DFT results

| compound | method | shear modulus [GPa] | Young's modulus [GPa] |
|---|---|---|---|
| rock-salt cadmium(II) oxide | r2SCAN | 53.5 | 143 |